crystal  symmetry  case  method  remark  result
BaPbHf2O6  Pmm2  -  SevenNet-l3i5 (machine-learned potential)  -  incompressibility 143 GPa
hexagonal CuNi$_{5}$  P$\bar{6}$m2  (0001) plane strained biaxially by -0.75%  DFT-LDA  -  strain-induced change in total energy 1.428 meV per atom; avg. in-plane stress (+ = tension) -3.652 GPa
Co4PdCu  P-6  +0.8% uniaxial strain along [11-20]  GGA-PBEsol  -  a-axis length 4.370 Å; lattice parameter c 4.103 Å; theoretical density 9.871 g cm⁻³; average distance from each atom to its closest neighbor 2.487 Å; smallest first-neighbour distance of cobalt 2.468 Å; maximum first-shell Co–neighbour separation r$_{max}$ 2.642 Å
tetragonal BiTi$_{2}$Sc$_{2}$Sb  I4mm  -  HSE  -  near-Fermi-level density of states (DOS, window half-width ≈ 0.2 eV) 0.850 states/eV per atom; VRH shear modulus G 48.30 GPa; E$_{Hill}$ 123.5 GPa; c$_{11}$ 128.6 GPa; c$_{12}$ 75.21 GPa; c$_{13}$ 63.99 GPa
rhombohedral Ga$_{4}$In$_{3}$Sb$_{4}$As$_{3}$  R3m  (0001) plane strained biaxially by +2.4%  r²SCAN  -  a-axis length 4.436 Å; lattice parameter c 73.65 Å; theoretical density 5.300 g cm⁻³; average distance from each atom to its closest neighbor 2.621 Å; smallest first-neighbour distance of indium 2.637 Å; maximum first-shell In–neighbour separation r$_{max}$ 2.832 Å
thiourea (CH4N2S) phase VI  Pnma  at 3 GPa  DFT-LDA  -  calculated direct gap E$_{g}$,dir 2.925 eV
monoclinic Ti$_{3}$Si$_{5}$Ge  C2  -  DFT-LDA  -  calculated VBM–CBM gap 0.0 eV
monoclinic Mo$_{3}$Cr$_{4}$  C2/m  -  DFT-LDA  doubtful: it includes the strain energy of another functional's geometry  E$_{form}$ 0.1 eV atom⁻¹
tetragonal Al$_{5}$NiRu$_{5}$Nb  I$\bar{4}$m2  -  GGA-PBEsol  -  E$_{form}$ -0.7 eV atom⁻¹
SrCa2CuSi2O8  P-3m1  -  r²SCAN  -  V/N 12 Å³/atom
triclinic ordered CsAl$_{0.5}$Ga$_{0.5}$C$_{2}$O$_{6}$  P$\bar{1}$  +2% strain along the [100] axis, no transverse cell relaxation  HSE  -  calculated VBM–CBM gap 6.1 eV
triclinic C$_{20}$H$_{14}$F$_{4}$O$_{4}$  P$\bar{1}$  at a pressure of 1 GPa  HSE06+D3(BJ)  -  minimum optical phonon frequency ω$_{min}$ at the Γ point (imaginary modes negative) 36.53 1/cm
orthorhombic Al$_{2}$Ba$_{2}$O$_{5}$  Immm  -  evGW0@r2SCAN  -  calculated direct gap E$_{g}$,dir 4.806 eV
C6H8O4  P1  -  r²SCAN  doubtful  electron effective mass m* 2.58 m_e
hexagonal PbIr  P6$_{3}$/mmc  -  optB88-vdW  -  incompressibility 131 GPa
monoclinic NiCoFe$_{2}$B$_{4}$  Pm  Pm-ordered  r²SCAN  -  V/N 8 Å³/atom